RPBE//r²SCAN+rVV10 gives the etch step (*O)3SiF + H2O(g) → (*O)2SiF(OH) + *OH (H2O breaking the Si-O back bond; biaxially strained by -4%) on OH-terminated SiO<sub>2</sub>(101) (α-cristobalite, single silanols, 4.9 OH nm⁻²) (1.50 nm² cell) (remark: r2SCAN+rVV10 missed its lab check on barriers) an E<sub>a</sub> (from the adsorbed state) of 2.06 eV, a transition state energy E<sub>TS</sub> referenced to the free reactants of 1.70 eV and a reverse activation energy of 1.53 eV.
RPBE//r²SCAN+rVV10 gives the etch step (*Ge)(*GeH)2GeBr + H2O(g) → (*Ge)(*GeH)GeBr(OH) + *GeH2 (H2O breaking the Ge-Ge chain bond) on hydrogen-terminated germanium (110) with one Ge-H bond per top-layer atom (1.36 nm² cell) (remark: r2SCAN+rVV10 missed its lab check on barriers) an E<sub>a</sub> (from the adsorbed state) of 2.84 eV, a transition state energy E<sub>TS</sub> referenced to the free reactants of 2.80 eV and a reverse activation energy of 0.93 eV.
RPBE//r²SCAN+rVV10 predicts that the reaction Cl* + H* → HCl(g) (recombinative desorption) at two bonded surface atoms (C-Cl and C-H) on otherwise H-terminated diamond (110) surface (1.07 nm² cell) (remark: r2SCAN+rVV10 missed its lab check on barriers; a higher saddle may lie on the way; the saddle may be that of another motion) has an E<sub>a</sub> of 1.76 eV, an energy barrier of the reverse surface reaction, from adsorbed products of 0.02 eV and a ΔE‡_overall, largest rise from any state to a subsequent one, desorption step included of 1.76 eV.
rev-vdW-DF2//r²SCAN+rVV10 gives the etch step CF4(g) → CF3 (on 1 Si) + F (on 1 Si), with the surface's Si-Si parted (CF4 breaking its C-F bond) on adsorbate-free Si(111) 2×2 reconstruction with adatoms and rest atoms (1.54 nm² cell) (remark: not checked against measurements; a spin crossing wasn't calculated) an E<sub>a</sub> from the adsorbed state of 1.51 eV, an apparent activation barrier relative to the separated reactants of 1.32 eV, a reverse activation energy of 3.31 eV and an overall activation energy, taken as the largest climb from any state to a later one of 1.51 eV.
HSE06-D3(BJ)//r²SCAN+rVV10 predicts that the reaction N-Zr(C5H5)(NH2)(NMe2)* + NH3 → N-Zr(C5H5)(NH2)2* + HNMe2 (co-reactant's ligand exchange; following N-H* + ZrCp(NMe2)3 → N-Zr(C5H5)(NMe2)2* + HNMe2 and then N-Zr(C5H5)(NMe2)2* + NH3 → N-Zr(C5H5)(NH2)(NMe2)* + HNMe2; the grafted Zr is bonded to one NH of the surface) on β-Si<sub>3</sub>N<sub>4</sub>(0001) slab with 6.0 NH<sub>2</sub> and 6.0 NH surface sites per nm² (1.50 nm² cell) (remark: r2SCAN+rVV10 missed its lab check on barriers) has an activation energy E<sub>a</sub> measured from the adsorbed state of 1.03 eV, a transition state energy E<sub>TS</sub> referenced to the non-interacting reactants of 0.63 eV and a reverse energy barrier from the product state before desorption of 0.41 eV.